Simulation summary

Calculations on K₂In₂Sb₂O (C2/m) with r2SCAN+rVV10 yield an In–O nearest-neighbor distance of 2.09 angstrom, an In–Sb nearest-neighbor distance of 2.85 angstrom and a K–O nearest-neighbor distance of 2.97 angstrom.
With r²SCAN, we obtain for Ti₃NbMn₈ (P3m1) a per-atom electron population of the occupied Ti(3d) states of 2.9, an occupied Ti 3d band center relative to the Fermi level of -1.54 eV, a per-atom electron population of the occupied Nb(4d) states of 4.5, an occupied Nb 4d band center relative to the Fermi level of -2.04 eV, a per-atom electron population of the occupied Mn(3d) states of 5.7 and an occupied Mn 3d band center relative to the Fermi level of -2.80 eV.
Calculations on VNiRuAl (F4̄3m) with r²SCAN yield a D(EF) of 0.21 per eV per atom.
Calculations on MnZrO₃ (R3c) with r2SCAN+U shifted to the HSE06 gap yield an ordinary index no at 589 nm (E ⊥ c) of 2.13 and a refractive index along the c axis at 589 nm of 2.08.
With r²SCAN, we obtain for TiAu₆In₂ (C2/m) an abs. cross section per particle volume (small sphere in water, 400–700 nm) of 13 μm²/μm³ and an abs. cross section per particle volume (small sphere in water, 700–1350 nm) of 3.8 μm²/μm³.
Calculations on Ac₂PbAt₂ (R3̄m) with r²SCAN yield a non-SOC r2SCAN band gap of 0.63 eV.
With r2SCAN+rVV10, we obtain for C₃₆H₃₄CoN₂O₆ (P1̄) a stiffness coefficient c45 of 5.9 GPa, a stiffness coefficient c46 of -2.2 GPa and a stiffness coefficient c56 of -1.6 GPa.
With r2SCAN shifted to the HSE06 gap, we obtain for Ra₂PdO₃ (Immm) a RI at 589 nm (along a) of 2.13, a refractive index for 589 nm light polarised parallel to the b-axis of 2.40 and a refractive index along the c axis at 589 nm of 2.45.